Computed values

NaTlIn<sub>2</sub>I<sub>4</sub> (space group P2/m) / r2SCAN+rVV10 / hole effective mass along b 0.25 m0 / effective mass of holes at 13° to the c-axis 0.30 m0 / effective hole mass along a direction tilted 13° from the normal to the b–c plane 0.35 m0
CaZnAsBr (space group R-3m) / r2SCAN+rVV10 / in-plane (ab) hole effective mass 0.48 m0
Ra<sub>3</sub>SiO<sub>5</sub> (space group I4/mcm) / r2SCAN meta-GGA / in-plane (ab) hole effective mass 0.81 m0 / hole effective mass along the c axis 39 m0
Pb<sub>3</sub>(SeO<sub>3</sub>)<sub>2</sub>I<sub>2</sub> (space group C2/c) / r2SCAN meta-GGA / hole effective mass along [101] 0.92 m0 / hole effective mass along b 3.5 m0 / effective mass of holes in a direction inclined at 6° to [10−1] 7.6 m0
NaPb<sub>2</sub>PuO<sub>6</sub> (space group R3) / r2SCAN meta-GGA / in-plane (ab) hole effective mass 1.1 m0 / hole effective mass along the c axis 1.4 m0
CdCrPuO<sub>6</sub> (space group P-31c) / r2SCAN meta-GGA / in-plane (ab) hole effective mass 2.4 m0 / hole effective mass along the c axis 4.0 m0
TlYGeCl6 (space group P312) / r2SCAN+rVV10 / in-plane (ab) hole effective mass 1.9 m0 / hole effective mass along the c axis 2.2 m0
K<sub>2</sub>ZrTiO<sub>5</sub> (space group Cmc2<sub>1</sub>) / r2SCAN meta-GGA / hole effective mass along the a axis 5.1 m0 / hole effective mass along the c axis 8.4 m0 / hole effective mass along b 35 m0
Li(NH3)I (space group Cmc21) / r2SCAN+rVV10 / hole effective mass along the a axis 1.2 m0 / hole effective mass along the c axis 3.8 m0 / hole effective mass along b 11 m0
Rb<sub>2</sub>MgSnSe<sub>4</sub> (space group I-42m) / r2SCAN+rVV10 / in-plane (ab) hole effective mass 1.1 m0 / hole effective mass along the c axis 1.6 m0
CaI<sub>2</sub>·6H<sub>2</sub>O (space group P321) / r2SCAN+rVV10 / hole effective mass along the c axis 0.34 m0
Rb<sub>2</sub>Ti(IO<sub>3</sub>)<sub>6</sub> (space group R-3) / r2SCAN meta-GGA / in-plane (ab) hole effective mass 7.2 m0 / hole effective mass along the c axis 4.0 m0
CrWF<sub>6</sub> (space group R-3) / r2SCAN+U / in-plane (ab) hole effective mass 9.0 m0 / hole effective mass along the c axis 5.8 m0
K<sub>2</sub>PdC<sub>2</sub> (space group P-3m1) / r2SCAN meta-GGA / hole effective mass along the c axis 0.27 m0
Mn<sub>3</sub>Fe<sub>4</sub>V<sub>6</sub>O<sub>24</sub> (space group P-1) / r2SCAN+U / effective mass of holes in a direction inclined at 12° to [101] 8.8 m0 / m<sub>h</sub>* (12° from b*) 23 m0
RbCu<sub>2</sub>(CN)<sub>3</sub>·H<sub>2</sub>O (space group P2<sub>1</sub>/c) / r2SCAN+rVV10 / hole effective mass along [10−1] 1.7 m0 / hole effective mass along b 2.0 m0 / effective mass of holes in a direction inclined at 29° to [101] 46 m0